With r2SCAN, we obtain for an additional B atom in a-TiSi (in one cell, at the most stable site, with nearby atoms Si 2.00, Si 2.04, Si 2.04, Ti 2.34, Ti 2.47, Ti 2.49, Ti 2.54, Ti 2.60, Ti 2.74 Å away) (remark: a learned potential made the glass) a vibrational frequency of B in the fixed host (lowest of three modes) of 352 cm⁻¹, a vibrational frequency of B in the fixed host (middle of three modes) of 600 cm⁻¹ and a vibrational frequency of B in the fixed host (highest of three modes) of 643 cm⁻¹.